Calculated properties

compound & system & functional & remark & bond length Zn-C [Å] & shortest bond length Zn-O (to the surface) [Å] & longest bond length Zn-O (to the surface) [Å] & height above the adsorbate-free surface's top heavy atom [Å] \\
\hline
hydroxyl-terminated monoclinic ZrO$_{2}$ ($\bar{1}$11) (terminal OH: 2.3 nm⁻², bridging OH: 2.3 nm⁻², H$_{2}$O: 2.3 nm⁻²) & Zn atom (in C2H5Zn; bonded to C, and to 3 O of the surface) of the adsorbed product of the step O-H* + ZnEt2 → O-ZnEt* + C2H6, surface coverage 0.75 nm⁻² & r2SCAN+rVV10 & the product may have lower forms & 1.96 & 1.97 & 2.26 & 0.3 \\